Simulation summary

We ran r2SCAN+rVV10 on rev-vdW-DF2 geometries on an ordered monolayer of the carboxylic acid C8H8O2 (R-COOH → RCOO* + H*, R = benzyl, H* on a surface anion) on clean wurtzite ZnO(10-10) (2.39 molecules per nm², 2 per cell) (remark: not checked against measurements) and found that its grafting energy per molecule from the vapour onto the ungrafted surface (favourable when negative) is -3.17 eV.

When an ordered monolayer of the carboxylic acid C7H6O2 (R-COOH → RCOO* + H*, R = phenyl, H* on a surface anion) on clean AlN(10-10) (3.24 molecules per nm², 1 per cell) is calculated with rev-vdW-DF2 (remark: not checked against measurements), the grafting energy per molecule from the vapour onto the ungrafted surface (favourable when negative) is -4.83 eV and the monolayer formation energy per unit area from the uncoated surface and the gas (negative if favourable) is -15.6 eV/nm².

We ran optB88-vdW on rev-vdW-DF2 geometries on an ordered monolayer of the amine C4H11N (R-NH2 → RNH2*, R = butyl) on bare rutile GeO2(110) (4.2 molecules per nm², 3 per cell) (remark: not checked against measurements; sensitive to the slab's thickness; not every molecule is bonded to the surface) and found that its grafting energy per molecule from the vapour onto the ungrafted surface (favourable when negative) is -1.86 eV.

When an ordered monolayer of the carboxylic acid C13H26O2 (R-COOH → RCOO* + H*, R = dodecyl, H* on a surface anion) on bare GaN(10-10) (4.06 molecules per nm², 2 per cell) is calculated with BEEF-vdW on rev-vdW-DF2 geometries (remark: not checked against measurements), the grafting energy per molecule from the vapour onto the ungrafted surface (favourable when negative) is -3.58 eV.

We ran rev-vdW-DF2 on an ordered monolayer of the amine C12H27N (R-NH2 → RNH2*, R = dodecyl) on clean MgO(100) (3.79 molecules per nm², 1 per cell) (remark: not checked against measurements) and found that its grafting energy per molecule from the vapour onto the ungrafted surface (favourable when negative) is -1.56 eV and its monolayer formation energy per unit area from the uncoated surface and the gas (negative if favourable) is -5.9 eV/nm².

We ran r2SCAN+rVV10 on rev-vdW-DF2 geometries on an ordered monolayer of the aminosilane C16H21NSi (O-H* + R-SiMe2(NMe2) → O-SiMe2R* + HNMe2, R = biphenyl-4-yl) on 4H-SiC(0001), with one OH on each top Si atom (2.04 molecules per nm², 1 per cell) (remark: not checked against measurements; on the hexagonally stacked one of this polytype's two terraces; the reference surface relaxed to a lower form) and found that its grafting energy per molecule from the vapour onto the ungrafted surface (favourable when negative) is -0.80 eV.

When an ordered monolayer of the carboxylic acid C19H38O2 (R-COOH → RCOO* + H*, R = octadecyl, H* on a surface anion) on bare RuO2(110) (5.1 molecules per nm², 2 per cell) is calculated with rev-vdW-DF2 (remark: not checked against measurements; r2SCAN+rVV10's magnetism here may be an artefact; not every molecule is bonded to the surface; protons moved, so the layer isn't quite the equation's product; without spin, though the layer may be magnetic), the grafting energy per molecule from the vapour onto the ungrafted surface (favourable when negative) is -3.12 eV and the monolayer formation energy per unit area from the uncoated surface and the gas (negative if favourable) is -15.9 eV/nm².

When an ordered monolayer of the carboxylic acid C11H5F17O2 (R-COOH → RCOO* + H*, R = 1H,1H,2H,2H-perfluorodecyl, H* on a surface anion) on bare hexagonal La2O3(0001) (2.49 molecules per nm², 1 per cell) is calculated with optB88-vdW on rev-vdW-DF2 geometries (remark: not checked against measurements; includes a rearrangement of the surface), the grafting energy per molecule from the vapour onto the ungrafted surface (favourable when negative) is -3.12 eV.